Simulation summary

| formula | symmetry | functional | θ<sub>D</sub>^el [K] |
|---|---|---|---|
| orthorhombic Au<sub>3</sub>GaSr<sub>2</sub> | Pmm2, orthorhombic | PBEsol | 161.4 |
| orthorhombic Ga<sub>2</sub>Nb<sub>3</sub>Ti | Cmmm, orthorhombic | PBEsol | 361.0 |
| orthorhombic ordered Zn<sub>0.25</sub>Hg<sub>0.75</sub>Te | Pmn2<sub>1</sub>, orthorhombic | Stillinger-Weber (force field) | 150.8 |
| VMoGe4 | Cmme | PBEsol | 528.6 |
| Nb4Au | C2/m | PBEsol | 300.7 |
| tetragonal AgCaNi<sub>4</sub> | I-4m2, tetragonal | PBEsol | 402.9 |
| monoclinic Ge<sub>2</sub>Pt<sub>5</sub> | C2/c, monoclinic | PBEsol | 236.2 |
| FrAgSnCl4F2 | C2 | r²SCAN | 109.2 |
| Ti3V2Al | Cmmm | HSEsol | 345.4 |
| Mg3HgTe3Se | R3m | HSE06 | 184.2 |
| tetragonal CuPd<sub>12</sub>PtTa<sub>2</sub> | I4/mmm, tetragonal | PBEsol | 335.4 |
| monoclinic Ga<sub>2</sub>Pd<sub>6</sub>Sc | C2/m, monoclinic | PBEsol | 239.3 |